formula; system; method; remark; result
clean Ru(0001) surface; "reaction EtOH → OEt* + H* (by O-H scission; EtOH = ethanol), 1.01 nm² cell"; rev-vdW-DF2//r²SCAN+rVV10; r2SCAN+rVV10 missed its lab check on barriers; "activation barrier relative to the adsorbed state 0.72 eV; energy of the transition state with respect to the separated reactants -0.09 eV"
otherwise H-covered GaN(0001); reaction GaCl(g) + NH2* → NH(GaHCl)* (insertion in a surface bond) at a surface Ga atom, H on three top atoms in four, a neighbouring Ga bears H, 1.05 nm² cell; RPBE//r²SCAN+rVV10; "not checked against measurements; the surface rearranged as it relaxed"; "Ea from the adsorbed state 2.87 eV; ETS − E(separated reactants) 1.69 eV; reverse barrier 1.67 eV"
H-covered Si(001)-2×1 with unrebonded SB steps; "reaction SiHCl3(g) + H* → SiHCl2* + HCl(g) (exchange with a surface group; the two bonds swap partners) at a surface Si atom at a step's edge, 4.73 nm² cell"; r²SCAN+rVV10; not checked against measurements; "Ea from the adsorbed state 2.37 eV; ETS − E(separated reactants) 2.07 eV; reverse activation energy from the adsorbed products 1.40 eV; overall energy barrier including desorption (largest rise from any state to a later one) 2.37 eV"
TiN (100), bare; reaction HfCl4 → HfCl3* + Cl*, 1.16 nm² cell; r²SCAN+rVV10; this method missed its lab check on barriers; "activation barrier relative to the adsorbed state 1.63 eV; energy of the transition state with respect to the separated reactants -2.05 eV"
amorphous Al2O3 film surface with an areal OH density of 7.2/nm²; reaction Hf(OiPr)4 → Hf(OiPr)3* + OiPr* (Hf(OiPr)4 = tetraisopropoxohafnium), 2.22 nm² cell; ωB97M-V//r²SCAN+rVV10; "r2SCAN+rVV10 missed its lab check on barriers; a higher saddle may lie on the way; an unconfirmed saddle; includes a surface proton's move; one patch of a glass that a learned potential made; other bonds change too; the saddle may be that of another motion; the slab has a lower form"; activation barrier relative to the adsorbed state 0.05 eV
clean InN(11-20); reaction Sc (adatom) + In (top layer) → Sc (top layer) + In (adatom) (an adatom's exchange into the top layer), 1.40 nm² cell; RPBE//r²SCAN+rVV10; not checked against measurements; "activation barrier relative to an intermediate -0.11 eV; reverse barrier 3.37 eV; effective energy barrier (largest climb from any state to any later state on the path) 0.06 eV"
amorphous Ta2O5 with 4.7 OH per nm²; "reaction O-HfCl3* + H2O → O-HfCl2(OH)* + HCl (co-reactant's ligand exchange; following O-H* + HfCl4 → O-HfCl3* + HCl; the grafted Hf is bonded to two O and one OH of the surface), 1.27 nm² cell"; r²SCAN+rVV10; "this method missed its lab check on barriers; a lower path may exist; one patch of a glass that a learned potential made; other bonds change too; the barrier may be largely the molecule's release from another site"; "Ea from the adsorbed state 0.84 eV; ETS − E(separated reactants) -0.12 eV; barrier for the back reaction out of an intermediate 0.72 eV; overall energy barrier including desorption (largest rise from any state to a later one) 1.29 eV"
a-Si3N4 with 4.3 NH2/nm² and 4.3 NH/nm²; reaction N-H* + HfCp2Me2 → N-Hf(C5H5)2Me* + CH4 (HfCp2Me2 = bis(cyclopentadienyl)dimethylhafnium), 1.16 nm² cell; optB88-vdW//r²SCAN+rVV10; "r2SCAN+rVV10 missed its lab check on barriers; its edge-sharing tetrahedra may be unusually reactive; one patch of a glass that a learned potential made; the slab has a lower form"; "activation barrier relative to the adsorbed state 0.94 eV; energy of the transition state with respect to the separated reactants -0.04 eV"